DFT results

crystal & space group & system & theory & computed band gap E$_g$ [eV] \\
\hline
SnSi7C8 & P3m1 & -3% uniaxial strain along [11-20] & HSE06@PBE & 1.04 \\